With DFT-r2SCAN, we obtain for Ti12O25 (C2/m) a bulk modulus of 200 GPa.

Calculations on Hg2 I8 Mo3 (P$\bar{1}$, no. 2) with vdW-DF3-opt2 yield a magnetization M of 0.00 Bohr magnetons per atom.

Calculations on O5 Pb2 U1 (P2/c, no. 13) with HSE06+D3 yield a theoretical E$_g$^dir of 3.06 eV, a theoretical band gap in the presence of spin-orbit coupling of 2.83 eV, a theoretical density of 9.10 g cm⁻³ and a decomposition energy ΔE$_d$ (compound minus competing phases) of 33 meV/atom.

With r2SCAN+U, we obtain for alpha-NiMoO4 (C2/m) a theoretical density of 4.92 g cm⁻³ and a decomposition energy ΔE$_d$ (compound minus competing phases) of -61 meV/atom.

With HSE06+D3, we obtain for Br1 O9 Pb2 Sb3 (P$\bar{3}$, no. 147) a magnetization M of 0.00 Bohr magnetons per atom.

With r2SCAN+rVV10, we obtain for Rb3AuIn8 (I-4m2) a modulus of elasticity in shear of 14 GPa and a Young's modulus of elasticity of 37 GPa.

With r2SCAN+rVV10, we obtain for Cr1 Ta5 Te4 (Cmmm, no. 65) a magnetization M of 0.00 Bohr magnetons per atom.

With HSE06 with spin-orbit coupling where it matters, over all directions, we obtain for Al3 Ca1 O7 Sc1 (P$\bar{1}$, no. 2) (carriers: electrons) an electron effective mass m* of 0.49 mₑ.

With DFT-r2SCAN, we obtain for the (11$\bar{2}$2) face of AlB2-type HfB$_2$ (P6/mmm, no. 191) a specific surface energy of 3.18 J m-2.

With r2SCANh, we obtain for Hg4 O25 Ta4 Ti6 (P$\bar{1}$, no. 2) a formation energy from the elements of -2.70 eV atom⁻¹.

Calculations on Fe2 Ga1 Pa1 (Fm$\bar{3}$m, no. 225) with DFT-r2SCAN yield a maximum atomic magnetic moment μ$_{max}$ of 2.55 μB, a μ_0M_s of 0.73 T, an absolute spin polarisation at the Fermi level of 25 % and a ferromagnetic stabilization energy relative to the lowest competing magnetic order of 41.7 meV per magnetic atom.

With DFT-r2SCAN, we obtain for BiCuOS (P4/nmm) a modulus of elasticity in shear of 37 GPa and a Young's modulus of elasticity of 99 GPa.